Computed values

| crystal | symmetry | system | functional | formation energy [eV] |
|---|---|---|---|---|
| Au3Ca2Sn2 | C2/m | neutral tin vacancy defect (11-fold site), relative to the pure elements, supercell of 42 atoms | DFT (r2SCAN) | 2.26 |